Computed values

compound  case  method  remark  ΔG_ads (harmonic approximation, 200 °C, 10 Pa) [eV]  ΔG_ads (harmonic approximation, 300 °C, 10 Pa) [eV]  ΔG_ads (harmonic approximation, 400 °C, 10 Pa) [eV]
Ru(PhEt)(chd) adsorbed on Ru(0001)  PhEt: ethylbenzene, chd: 1,3-cyclohexadiene  optB88-vdW//rev-vdW-DF2  the same calculation in rev-vdW-DF2 missed its lab check on binding energies  -0.51  -0.22  0.07
adsorbed N2 on Si-terminated tetragonal WSi2(112)  -  optB88-vdW//rev-vdW-DF2  the same calculation in rev-vdW-DF2 missed its lab check on binding energies  0.71  0.88  1.04
CpH adsorbed on Co/Si-terminated CoSi2(110)  -  optB88-vdW//rev-vdW-DF2  the same calculation in rev-vdW-DF2 missed its lab check on binding energies  -0.08  0.21  0.50
CO2(ads) on TiN(100) with N/Ti termination  -  r2SCAN+rVV10//rev-vdW-DF2  the same calculation in rev-vdW-DF2 missed its lab check on binding energies  0.09  0.34  0.60
SiH2Br2 adsorbed on the silicon-terminated (021) face of the C49 polymorph of TiSi2 (a axis shortest, b axis longest)  -  r2SCAN+rVV10//rev-vdW-DF2  the same calculation in rev-vdW-DF2 missed its lab check on binding energies; some starts fell apart, so it may be short-lived  0.85  1.09  1.33
Si-terminated IrSi(011) slab (axes b < a < c) carrying adsorbed Ir(CH2CHCH2)(CO)3  -  rev-vdW-DF2  this method missed its lab check on binding energies  -1.29  -0.95  -0.61
adsorbed CH3CH(CH3)CH3 on Al-terminated RuAl(100)  -  r2SCAN+rVV10//rev-vdW-DF2  the same calculation in rev-vdW-DF2 missed its lab check on binding energies  0.70  0.91  1.12
atomic Cl adsorbed on Mo(111)  -  rev-vdW-DF2  this method missed its lab check on binding energies  -3.45  -3.25  -3.05
SiH2Cl2 on the Ru/Si-terminated CsCl-type RuSi(110) surface  -  RPBE//rev-vdW-DF2  the same calculation in rev-vdW-DF2 missed its lab check on binding energies; some starts fell apart, so it may be short-lived  0.44  0.69  0.95
SiF2 adsorbed on Si-terminated hexagonal MoSi2(10-11)  -  r2SCAN+rVV10//rev-vdW-DF2  the same calculation in rev-vdW-DF2 missed its lab check on binding energies  -1.27  -1.01  -0.76
Rh(CH2CHCH2)(CO)2 adsorbed on Al/Rh-terminated RhAl(110)  -  RPBE//rev-vdW-DF2  the same calculation in rev-vdW-DF2 missed its lab check on binding energies  0.00  0.29  0.59
Ni(CH2CHCH2)2 adsorbed on Ni/Si-terminated NiSi(111)  -  rev-vdW-DF2  this method missed its lab check on binding energies  -1.78  -1.49  -1.21
Mo/N-terminated β-Mo2N(001) with adsorbed HN(CH3)2  -  optB88-vdW//rev-vdW-DF2  the same calculation in rev-vdW-DF2 missed its lab check on binding energies  -0.25  0.01  0.27
adsorbed SiH3N(CH3)2 on Si-terminated Mo5Si3(110)  -  RPBE//rev-vdW-DF2  the same calculation in rev-vdW-DF2 missed its lab check on binding energies; some starts fell apart, so it may be short-lived  0.77  1.04  1.30
acetylacetone (Hacac) adsorbed on the Co(0001) surface  Hacac: acetylacetone (enol)  rev-vdW-DF2  this method missed its lab check on binding energies  0.32  0.62  0.92
CH2CCHCCH adsorbate on the aluminum-terminated (001) face of θ-CuAl2  -  rev-vdW-DF2  this method missed its lab check on binding energies  -1.87  -1.55  -1.22
C2H6* on Ni(111)  -  r2SCAN+rVV10//rev-vdW-DF2  the same calculation in rev-vdW-DF2 missed its lab check on binding energies  0.64  0.83  1.01
H2O(ads) on Al3Sc(111) with Al/Sc termination  -  rev-vdW-DF2  this method missed its lab check on binding energies  0.28  0.48  0.68
HMe-amd adsorbed on Al/Co-terminated CoAl(110)  HMe-amd: N,N'-dimethylacetamidine  r2SCAN+rVV10//rev-vdW-DF2  the same calculation in rev-vdW-DF2 missed its lab check on binding energies; the slab's lower magnetic state isn't used  -0.58  -0.26  0.06
Ir(MeCp)(chd) adsorbed on Ir(211)  chd: 1,3-cyclohexadiene  r2SCAN+rVV10//rev-vdW-DF2  the same calculation in rev-vdW-DF2 missed its lab check on binding energies; some starts fell apart, so it may be short-lived  -4.12  -3.80  -3.48
cod adsorbed on Rh(211)  cod: 1,5-cyclooctadiene  r2SCAN+rVV10//rev-vdW-DF2  the same calculation in rev-vdW-DF2 missed its lab check on binding energies; the slab's lower magnetic state isn't used  -1.79  -1.51  -1.22
adsorbed TaF3 on Si-terminated TaSi2(10-12)  -  rev-vdW-DF2  this method missed its lab check on binding energies; some starts fell apart, so it may be short-lived  -1.74  -1.47  -1.21
CH3CH2I* on Cu(111)  -  rev-vdW-DF2  this method missed its lab check on binding energies  0.53  0.76  1.00